Relaxed structures from a DFT study of these cases:
- Mg on Ga's site with added H near the interface of SiO2 on the polar faces of GaN
- Mg on Ga's site near the interface of SiO2 on the polar faces of GaN

They can include metastable forms and reference structures, such as a clean host or a free molecule. Learned potentials proposed many of the starting structures, and made any amorphous part.

A periodic cell (Ga78H7MgN75O73Si33), relaxed in HSE06:
267
Lattice="11.4786 0 0 -0.4415 11.4701 0 0.483 -0.349 25.1699" pbc="T T T"
N 2.3 8.864 0.437
N 8.457 7.22 0.507
N 4.591 11.13 0.607
N 9.379 4.197 0.698
N 6.245 4.894 0.747
N 3.221 5.747 0.717
N 0.114 6.494 0.715
N 5.409 8.026 0.691
N 1.887 0.474 0.849
N 1.005 3.482 0.85
N 10.707 9.578 0.824
N 7.717 10.368 0.847
N 10.309 1.204 0.906
N 7.194 1.939 0.899
N 4.106 2.734 0.963
Ga 4.068 9.364 1.214
Ga 8.012 5.447 1.256
Ga 1.875 7.078 1.258
Ga 10.252 7.751 1.251
Ga 7.198 8.562 1.319
Ga 1.024 10.103 1.315
Ga 6.755 0.128 1.385
Ga 3.714 0.897 1.353
Ga 8.973 2.447 1.435
Ga 2.759 4.006 1.429
Ga 11.119 4.754 1.361
Ga 4.995 6.217 1.369
Ga 0.559 1.716 1.498
Ga 5.874 3.196 1.52
Ga 9.452 10.904 1.489
N 8.058 5.507 3.244
N 1.887 7.061 3.238
N 10.246 7.788 3.238
N 4.081 9.335 3.211
N 6.745 0.133 3.341
N 3.67 0.906 3.331
N 11.14 4.736 3.318
N 4.98 6.271 3.314
N 7.188 8.55 3.269
N 1.014 10.084 3.275
N 0.576 1.69 3.417
N 8.945 2.45 3.387
N 5.861 3.2 3.433
N 2.759 3.987 3.362
N 9.413 10.859 3.41
Ga 3.197 5.783 3.923
Ga 0.111 6.536 3.898
Ga 8.502 7.272 3.928
Ga 5.41 8.078 3.9
Ga 2.339 8.829 3.923
Ga 10.735 9.553 3.941
Ga 1.905 0.389 3.962
Ga 10.282 1.181 4.02
Ga 7.186 1.909 4.005
Ga 4.077 2.693 4
Ga 0.991 3.485 3.991
Ga 9.37 4.252 3.96
Ga 6.319 5.003 3.956
Ga 7.632 10.329 3.963
Ga 4.536 11.095 3.955
N 1.888 0.39 5.914
N 7.169 1.922 5.941
N 0.989 3.47 5.923
N 9.363 4.251 5.911
N 6.304 5.01 5.907
N 3.212 5.774 5.872
N 0.119 6.528 5.871
N 8.503 7.277 5.884
N 5.425 8.091 5.876
N 2.335 8.834 5.878
N 10.737 9.563 5.892
N 7.63 10.336 5.909
N 4.535 11.107 5.912
N 10.279 1.171 5.964
N 4.072 2.71 5.954
Ga 4.983 6.318 6.42
Ga 8.934 2.456 6.534
Ga 5.86 3.219 6.546
Ga 2.735 4.003 6.549
Ga 11.14 4.739 6.525
Ga 1.894 7.051 6.496
Ga 10.262 7.797 6.531
Ga 9.405 10.825 6.541
Ga 6.746 0.129 6.561
Ga 3.644 0.903 6.554
Ga 0.586 1.677 6.56
Ga 8.05 5.519 6.585
Ga 7.203 8.562 6.575
Ga 4.088 9.335 6.58
Ga 1.004 10.088 6.567
H 4.714 5.084 8.12
N 4.921 6.034 8.438
N 1.903 7.056 8.428
N 6.75 0.124 8.514
N 3.632 0.911 8.505
N 0.593 1.667 8.515
N 8.911 2.452 8.461
N 5.845 3.228 8.508
N 2.704 4.012 8.502
N 11.14 4.713 8.47
N 10.266 7.797 8.483
N 7.242 8.546 8.497
N 4.065 9.33 8.515
N 0.987 10.101 8.539
N 9.422 10.815 8.487
N 8.046 5.508 8.555
Ga 10.256 1.165 9.008
Ga 0.136 6.524 9.001
Ga 7.158 1.918 9.124
Ga 4.04 2.718 9.075
Ga 9.383 4.211 9.128
Ga 2.318 8.82 9.131
Ga 7.659 10.307 9.148
Ga 4.525 11.104 9.107
Ga 1.894 0.394 9.216
Ga 0.959 3.445 9.186
Ga 3.083 5.777 9.242
Ga 8.51 7.303 9.193
Mg 5.443 7.973 9.199
Ga 10.731 9.548 9.197
Ga 6.374 4.923 9.327
N 10.222 1.176 10.883
N 0.216 6.514 10.867
N 3.981 2.757 10.957
N 7.117 1.945 11.072
N 9.35 4.201 11.064
N 3.213 5.765 11.136
N 2.361 8.797 11.08
N 7.729 10.352 11.101
N 4.523 11.136 11.096
N 0.887 3.421 11.206
N 8.504 7.265 11.179
N 10.784 9.485 11.242
N 1.918 0.402 11.272
N 6.223 4.945 11.288
N 5.469 8.026 11.32
Ga 4.131 9.313 11.469
Ga 11.097 4.838 11.605
Ga 6.788 0.139 11.68
Ga 3.738 1.029 11.711
Ga 0.42 1.56 11.699
Ga 8.914 2.407 11.654
Ga 5.715 3.098 11.746
Ga 10.34 7.598 11.659
Ga 9.521 10.898 11.663
Ga 2.702 3.984 11.805
Ga 8.034 5.454 11.795
Ga 1.875 7.016 11.799
Ga 7.245 8.61 11.898
Ga 1.092 10.03 11.912
Ga 4.912 6.278 12.007
O 10.628 6.032 13.058
O 10.958 0.34 13.168
O 4.884 2.061 13.213
H 2.695 3.919 13.334
H 1.647 6.953 13.31
O 6.657 -0.152 13.428
O 8.962 2.017 13.421
O 8.198 5.294 13.579
O 7.444 8.966 13.682
O 1.492 9.769 13.657
O 4.776 6.304 13.831
Si 9.832 0.945 14.241
Si 9.618 5.575 14.259
Si 7.086 10.378 14.392
O 8.502 11.15 14.74
Si 4.961 2.428 14.818
O 6.07 3.627 14.896
O 3.165 8.064 14.915
Si 2.39 9.482 14.947
O 10.161 4.258 14.991
O 3.552 10.623 14.98
Si 3.914 6.651 15.148
O 3.516 2.927 15.337
O 9.624 6.823 15.288
O 2.779 5.488 15.355
O 10.59 1.682 15.461
O 5.416 1.195 15.741
O 0.986 3.48 15.714
O 6.117 10.256 15.7
Si 10.897 3.197 15.953
Si 2.489 4.015 15.952
O 7.368 5.837 16.045
Si 4.746 11.075 15.98
Si 6.782 4.309 16.182
O 1.524 9.549 16.297
Si 8.52 6.935 16.449
O 4.769 6.765 16.561
O 7.911 3.298 16.724
O 8.188 8.509 16.677
O 10.496 9.856 16.862
O 5.63 4.433 17.318
O 10.353 3.328 17.489
O 2.638 4.096 17.534
Si 0.491 9.576 17.507
Si 9.021 9.639 17.5
O 4.259 10.799 17.496
O 8.113 10.963 17.695
Si 5.271 5.92 17.873
O 9.114 6.452 17.873
Si 8.824 3.194 18.065
O 0.529 8.155 18.305
O 0.906 10.781 18.525
O 6.604 6.415 18.701
O 8.57 1.81 18.838
Si 2.751 4.853 18.935
O 4.07 5.799 18.941
Si 4.888 -0.189 19.028
Si 8.015 0.307 19.004
O 9.381 9.191 19.019
O 8.366 4.352 19.111
Si 8.138 5.958 19.07
O 6.428 0.259 19.168
O 1.463 5.79 19.21
O 4.001 1.146 19.284
Si 0.995 7.289 19.595
O 2.899 3.643 19.973
O 4.03 10.036 20.006
Si 1.199 -0.152 20.052
O 2.272 8.033 20.241
O 1.653 1.384 20.275
Si 3.13 2.084 20.287
O 8.16 11.075 20.348
Si 9.44 10.099 20.363
O 8.605 6.619 20.458
O 10.702 11.094 20.483
O 11.235 7.128 20.65
Si 2.873 9.363 20.936
O 1.683 10.449 21.042
Si 9.774 7.361 21.295
O 9.49 8.946 21.478
O 3.958 2.182 21.666
O 5.356 0.046 22.345
O 3.244 8.927 22.462
Si 4.831 1.48 22.806
O 9.656 6.761 22.821
O 5.729 8.966 23.418
O 4.931 4.499 23.498
O 11.06 4.604 23.542
O 1.133 7.651 23.517
O 9.79 2.241 23.615
O 6.034 2.254 23.574
O 8.365 4.42 23.64
O 2.336 5.05 23.564
O 1.123 1.187 23.741
O 6.976 6.574 23.658
O 7.789 -0.24 23.817
O 4.276 6.924 23.811
O 8.316 8.645 23.832
Si 2.298 8.704 23.779
Ga 5.604 10.705 23.786
O 9.908 10.66 23.837
Ga 0.77 5.902 23.925
Si 8.528 7.061 23.938
O 1.657 10.204 23.874
O 3.7 1.038 23.951
Si 9.795 3.778 24.045
Ga 6.605 4.013 23.962
Ga 10.856 0.9 24.101
Si 3.783 5.394 24.09
Si 5.738 7.566 24.092
Si 2.316 0.282 24.261
Si 8.444 10.176 24.25
H 7.65 1.554 25.045
H 1.495 3.076 24.998
H 11.135 9.351 24.979
H 4.671 2.4 25.119

A periodic cell (Ga78H7MgN75O73Si33), relaxed in HSE06:
267
Lattice="11.4786 0 0 -0.4415 11.4701 0 0.483 -0.349 25.1699" pbc="T T T"
N 2.307 8.861 0.442
N 8.458 7.22 0.513
N 4.592 11.124 0.612
N 9.384 4.196 0.696
N 6.247 4.895 0.748
N 3.227 5.745 0.718
N 0.118 6.491 0.714
N 5.412 8.024 0.695
N 1.887 0.473 0.847
N 1.009 3.48 0.846
N 10.711 9.576 0.819
N 10.313 1.204 0.903
N 7.198 1.94 0.894
N 7.721 10.361 0.853
N 4.11 2.734 0.96
Ga 10.257 7.749 1.25
Ga 4.075 9.358 1.227
Ga 3.716 0.897 1.348
Ga 8.016 5.444 1.258
Ga 1.88 7.073 1.258
Ga 7.196 8.557 1.335
Ga 1.027 10.102 1.312
Ga 6.76 0.13 1.379
Ga 8.977 2.446 1.434
Ga 2.762 4.005 1.429
Ga 11.123 4.751 1.361
Ga 4.999 6.218 1.379
Ga 0.562 1.716 1.496
Ga 5.878 3.196 1.519
Ga 9.459 10.903 1.486
N 8.061 5.503 3.244
N 1.893 7.056 3.235
N 10.252 7.788 3.235
N 4.092 9.326 3.232
N 6.751 0.137 3.333
N 3.672 0.907 3.324
N 11.145 4.734 3.317
N 4.986 6.271 3.323
N 7.183 8.545 3.291
N 1.015 10.084 3.271
N 0.58 1.69 3.415
N 8.95 2.45 3.385
N 5.865 3.198 3.429
N 2.762 3.986 3.358
N 9.42 10.859 3.406
Ga 3.205 5.778 3.93
Ga 0.118 6.533 3.898
Ga 8.512 7.265 3.922
Ga 2.335 8.825 3.912
Ga 10.737 9.552 3.94
Ga 4.543 11.103 3.941
Ga 1.908 0.389 3.958
Ga 10.287 1.182 4.018
Ga 7.19 1.912 4.005
Ga 4.08 2.694 3.996
Ga 0.997 3.485 3.992
Ga 9.374 4.25 3.96
Ga 6.321 5 3.964
Ga 5.411 8.06 3.954
Ga 7.637 10.335 3.952
N 1.891 0.39 5.911
N 7.176 1.92 5.939
N 4.075 2.712 5.946
N 0.992 3.468 5.922
N 9.37 4.251 5.91
N 6.318 4.99 5.903
N 3.206 5.761 5.867
N 0.127 6.526 5.869
N 8.523 7.269 5.876
N 2.318 8.833 5.864
N 10.734 9.563 5.892
N 7.641 10.349 5.897
N 4.543 11.127 5.895
N 10.285 1.173 5.963
N 5.42 8.059 5.967
Ga 3.644 0.916 6.547
Ga 8.939 2.459 6.534
Ga 11.145 4.738 6.526
Ga 4.963 6.204 6.537
Ga 1.904 7.042 6.497
Ga 10.278 7.792 6.535
Ga 7.257 8.572 6.534
Ga 4.05 9.375 6.522
Ga 9.413 10.834 6.543
Ga 6.756 0.134 6.558
Ga 0.59 1.681 6.559
Ga 5.861 3.214 6.556
Ga 2.74 4.001 6.558
Ga 8.053 5.514 6.589
Ga 0.997 10.092 6.564
N 1.934 7.045 8.426
N 6.767 0.132 8.515
N 3.629 0.937 8.496
N 0.602 1.674 8.515
N 8.922 2.457 8.462
N 5.852 3.21 8.504
N 2.7 4.011 8.499
N 11.137 4.716 8.47
N 4.957 6.159 8.481
N 10.281 7.79 8.49
N 7.305 8.589 8.481
N 4.011 9.428 8.48
N 0.984 10.105 8.537
N 9.436 10.83 8.492
N 8.028 5.513 8.556
Mg 5.417 8.066 8.569
Ga 10.27 1.179 9.008
Ga 0.169 6.516 8.995
Ga 7.169 1.936 9.123
Ga 4.046 2.746 9.055
Ga 9.368 4.226 9.121
Ga 2.308 8.812 9.109
Ga 4.531 11.16 9.093
Ga 1.903 0.399 9.205
Ga 0.969 3.46 9.176
Ga 6.252 4.981 9.231
Ga 3.225 5.768 9.178
Ga 8.513 7.295 9.188
Ga 10.733 9.547 9.193
Ga 7.682 10.331 9.16
H 5.731 7.709 10.595
N 10.24 1.184 10.887
N 3.991 2.753 10.944
N 0.233 6.51 10.864
N 7.133 1.94 11.075
N 9.356 4.207 11.062
N 3.243 5.759 11.118
N 2.382 8.789 11.062
N 7.754 10.354 11.124
N 4.548 11.142 11.086
N 0.897 3.425 11.204
N 8.515 7.272 11.185
N 10.799 9.482 11.242
N 1.934 0.399 11.274
N 6.214 4.948 11.274
Ga 4.128 9.338 11.407
N 5.516 8.017 11.54
Ga 11.103 4.838 11.602
Ga 6.809 0.145 11.694
Ga 3.751 1.036 11.715
Ga 0.443 1.571 11.685
Ga 8.928 2.414 11.652
Ga 5.728 3.1 11.716
Ga 10.363 7.591 11.655
Ga 9.553 10.911 11.672
Ga 2.711 3.984 11.784
Ga 8.024 5.445 11.772
Ga 1.902 6.995 11.772
Ga 1.106 10.025 11.906
Ga 7.368 8.638 11.99
Ga 4.887 6.162 12.098
O 10.636 6.038 13.059
O 10.947 0.326 13.183
O 4.886 2.051 13.205
H 2.724 3.938 13.317
H 1.69 6.953 13.288
O 8.959 2.018 13.419
O 6.204 11.269 13.43
O 8.195 5.312 13.563
O 1.501 9.752 13.648
O 7.5 8.971 13.764
O 4.78 6.279 13.902
Si 9.829 0.954 14.249
Si 9.613 5.582 14.251
Si 7.09 10.39 14.437
Si 4.952 2.429 14.809
O 8.483 11.188 14.784
O 6.064 3.623 14.895
O 3.165 8.063 14.936
O 10.152 4.263 14.988
Si 2.384 9.479 14.951
O 3.543 10.622 14.984
Si 3.898 6.65 15.2
O 3.506 2.934 15.321
O 9.613 6.825 15.288
O 2.759 5.495 15.399
O 10.597 1.694 15.459
O 5.402 1.198 15.739
O 0.978 3.492 15.732
O 6.104 10.264 15.728
Si 10.889 3.208 15.956
Si 2.485 4.01 15.97
O 7.356 5.835 16.043
Si 4.728 11.082 15.991
Si 6.771 4.307 16.184
O 1.507 9.552 16.292
Si 8.51 6.928 16.452
O 4.751 6.774 16.61
O 7.9 3.296 16.729
O 8.176 8.5 16.689
O 10.484 9.848 16.868
O 5.62 4.431 17.319
O 10.34 3.331 17.491
Si 0.481 9.575 17.51
Si 9.011 9.63 17.51
O 4.233 10.809 17.503
O 2.655 4.061 17.553
O 8.103 10.952 17.705
Si 5.264 5.908 17.902
O 9.105 6.438 17.873
Si 8.814 3.188 18.069
O 0.527 8.154 18.307
O 0.895 10.781 18.526
O 6.6 6.401 18.721
O 8.563 1.801 18.839
Si 2.742 4.834 18.949
Si 4.874 -0.186 19.036
Si 8.004 0.299 19.011
O 4.069 5.769 18.973
O 9.372 9.18 19.027
O 8.361 4.342 19.121
Si 8.138 5.948 19.079
O 6.417 0.257 19.169
O 1.455 5.783 19.191
O 3.991 1.151 19.294
Si 0.994 7.28 19.592
O 2.862 3.634 19.999
O 4.017 10.037 20.01
Si 1.187 -0.166 20.059
O 2.28 8.014 20.235
O 1.647 1.365 20.298
Si 3.117 2.078 20.305
Si 9.429 10.092 20.37
O 8.146 11.064 20.355
O 8.612 6.61 20.463
O 10.688 11.092 20.483
O 11.24 7.122 20.653
Si 2.866 9.349 20.935
O 1.661 10.417 21.041
Si 9.779 7.355 21.301
O 9.491 8.939 21.484
O 3.96 2.18 21.674
O 5.363 0.044 22.348
O 3.247 8.917 22.459
Si 4.837 1.477 22.811
O 9.66 6.758 22.828
O 5.731 8.961 23.417
O 4.937 4.5 23.495
O 11.065 4.6 23.538
O 1.139 7.646 23.52
O 9.794 2.24 23.612
O 6.039 2.254 23.577
O 8.37 4.419 23.64
O 2.342 5.046 23.567
O 1.126 1.179 23.733
O 6.978 6.571 23.663
O 7.789 -0.245 23.827
O 4.278 6.924 23.815
O 8.318 8.642 23.834
Si 2.306 8.697 23.782
Ga 5.605 10.699 23.789
O 9.908 10.657 23.839
Ga 0.775 5.897 23.926
Si 8.53 7.059 23.945
O 1.668 10.199 23.874
O 3.705 1.034 23.954
Si 9.799 3.776 24.044
Ga 6.609 4.016 23.965
Ga 10.859 0.898 24.099
Si 3.788 5.392 24.092
Si 5.741 7.564 24.096
Si 2.32 0.278 24.26
Si 8.446 10.171 24.256
H 7.654 1.558 25.04
H 1.499 3.076 24.995
H 11.138 9.348 24.975
H 4.675 2.403 25.116
